DFT results

Task: estimate the HSE06 result for the (0001) rhombohedral Ti₂Mo₅ surface in R-3m (slab thickness = 6.4 Å).
Answer: work function φ 3.8 eV

Task: estimate the MGGAC result for a thin film exposing the (001) face of YAl (thickness ~11 Å, Si replacing the outermost Al atoms).
Answer: work function φ 2.9 eV

Q: What does optB86b-vdW give for a thin film exposing the (10-10) face of Y₃RhGa₃Sn₂ (around 12 Å in thickness, indices relative to the ordered structure's axes, outermost Sn exchanged for Ge)?
A: The work function φ is 3.3 eV.

Task: estimate the r2SCAN result for a (101) film of Fe8N (about 8 Å thick, with Al for the outermost Fe).
Answer: work function φ 4.6 eV

Task: estimate the PBEsol result for the (100) orthorhombic CrIr₂Rh surface in Ama2 (slab thickness = 8.5 Å) (remark: doubtful).
Answer: work function φ 5.4 eV

Q: What does r2SCAN+SOC give for the (100) orthorhombic LaPdGa₂Si surface in Imm2 (slab thickness = 4.2 Å)?
A: The work function φ is 3.9 eV.

Task: estimate the HISS result for the (10-11) rhombohedral Ni₂CuSn₄ surface in R-3m (slab thickness = 3.6 Å) (remark: doubtful).
Answer: work function φ 4.4 eV

Q: What does BEEF-vdW give for the (101) tetragonal Tb₂BiO₂ surface in I4/mmm (slab thickness = 3.7 Å)?
A: The work function φ is 3.6 eV.

Q: What does HSE06 give for the (110) monoclinic V₉Mo₂ surface in C2/m (slab thickness = 7.9 Å)?
A: The work function φ is 4.1 eV.

Q: What does rMS-RPBEl give for the (110) orthorhombic VTiSi₄ surface in F222 (slab thickness = 8.1 Å)?
A: The work function φ is 4.0 eV.

Q: What does r2SCAN give for the (10-11) rhombohedral Ir₃Sn₄ surface in R-3m (slab thickness = 7.1 Å)?
A: The work function φ is 4.4 eV.

Task: estimate the BLYP result for the (100) orthorhombic ZrMoSi surface in Pnma (slab thickness = 10.4 Å).
Answer: work function φ 2.2 eV

Q: What does HSE06 give for the (110) tetragonal Zr₄NbZn₅ surface in P4/mmm (slab thickness = 4.8 Å)?
A: The work function φ is 4.3 eV.

Q: What does r2SCAN give for the (001) tetragonal CrIr₄ surface in I4/m (slab thickness = 9.4 Å)?
A: The work function φ is 5.3 eV.

Q: What does PBEsol give for the (11-20) rhombohedral FeIr₂Pd surface in R-3m (slab thickness = 6.7 Å)?
A: The work function φ is 4.8 eV.

Task: estimate the PBEsol result for the (110) surface of HfTi2C2N in I4mm (6.6 Å film).
Answer: work function φ 3.6 eV

Task: estimate the r2SCAN+D3(BJ) result for a Sn-for-Sb substitution (site 1 of 4) in a sheet of Sb₄Se₃Te₃ (dopant: Sn, 12.5%) (remark: doubtful).
Answer: work function φ 5.2 eV

Task: estimate the HISS result for the (10-10) hexagonal MnCoGe surface in P6₃/mmc (slab thickness = 7.0 Å) (remark: doubtful: the cells may be in different spin or electronic states, so their differences needn't come from the stated change).
Answer: work function φ 4.7 eV

Task: estimate the r2SCAN result for the (10-11) rhombohedral Pd₇Ag₆ surface in R-3m (slab thickness = 4.4 Å).
Answer: work function φ 4.6 eV

Task: estimate the WC result for the (11-20) trigonal HfZrO surface in P3m1 (slab thickness = 8.1 Å).
Answer: work function φ 2.5 eV

Task: estimate the r2SCAN+D3(BJ)-ATM result for a sheet of NbTi2Mo2S10 in Cm (2 layers).
Answer: work function φ 6.2 eV

Task: estimate the HSE12 result for the (100) monoclinic Mg₃Ag₂Ga₉ surface in C2/m (slab thickness = 12.0 Å).
Answer: work function φ 4.0 eV

Q: What does r2SCAN+rVV10 give for the (100) tetragonal YNi₂Sb₂ surface in P4/nmm (slab thickness = 8.7 Å)?
A: The work function φ is 4.3 eV.

Q: What does HISS give for the (100) orthorhombic OsTe₂ surface in Pnnm (slab thickness = 21.1 Å)?
A: The work function φ is 4.7 eV.